[B2GP-PLYP-D3(BJ)//ωB97X-D3(BJ)] gas-phase dissociative ionization e⁻ + PdH(acac) → PdH + acac⁺ (rearranged) + 2 e⁻, acac: acetylacetonato (remark: not checked against measurements): thermochemical reaction threshold ΔE(0 K) = 11.02 eV
[ωB97M-V//ωB97X-D3(BJ)] SiH3⁺ + SiH2Cl + 2e⁻ fragmentation channel of gas-phase Si2H5Cl under electron impact, parent molecule: chlorodisilane (remark: not checked against measurements): thermochemical reaction threshold ΔE(0 K) = 11.26 eV
[B2GP-PLYP-D3(BJ)//ωB97X-D3(BJ)] gas-phase dissociative ionization e⁻ + Ge(SiMe3)Cl3 → GeCl3⁺ + SiMe3 + 2 e⁻ (remark: not checked against measurements): thermochemical reaction threshold ΔE(0 K) = 11.93 eV
[r2SCAN-D4//ωB97X-D3(BJ)] the gas-phase ion-pair formation e⁻ + TiCp(NMe2)3 → Ti(NMe2)3⁺ + Cp⁻ + e⁻ (remark: not checked against measurements): thermochemical reaction threshold ΔE(0 K) = 7.07 eV
[B2GP-PLYP-D3(BJ)//ωB97X-D3(BJ)] loss of F⁻ from GeF(OH)3 on gas-phase electron attachment to leave neutral Ge(OH)3 (remark: not checked against measurements): thermochemical reaction threshold ΔE(0 K) = 2.12 eV
[PBE0-D3(BJ)//ωB97X-D3(BJ)] gas-phase electron–TaF3(NH2) collision process yielding the TaF2(NH2)⁺ fragment ion, a neutral F atom and 2 free electrons (remark: not checked against measurements): thermochemical reaction threshold ΔE(0 K) = 12.80 eV
[ωB97M-V//ωB97X-D3(BJ)] the gas-phase dissociative ionization e⁻ + PCl2(NHtBu) → PCl2 + NHtBu⁺ (rearranged) + 2 e⁻ (remark: not checked against measurements): thermochemical reaction threshold ΔE(0 K) = 8.26 eV
[B2GP-PLYP-D3(BJ)//ωB97X-D3(BJ)] the gas-phase dissociative electron attachment e⁻ + TaH2F → TaHF⁻ + H (remark: not checked against measurements; spin-contaminated): thermochemical reaction threshold ΔE(0 K) = 2.21 eV